First-principles data

When a surface Ir atom (bonded to 9 Ir, and to O of the adsorbate; 0.1 Å above the adsorbate-free surface's top heavy atom) beside intact adsorbed SiMe3(OMe) on bare Ir(111) (coverage 0.98 per nm²) is calculated with r2SCAN ΔSCF on r2SCAN+rVV10 geometries (remark: its lab check passed, but had no case like this), the Fermi-referenced Ir 4f7/2 XPS binding energy calibrated to a single measured peak is 60.52 eV, the Ir 4f7/2 relative binding energy (substrate line set to zero) is -0.29 eV, the initial-state part of BE(Ir 4f7/2) − BE(substrate Ir 4f7/2) is -0.27 eV and the Ir 4f7/2 XPS shift due to final-state effects, measured from the substrate's own peak is -0.02 eV.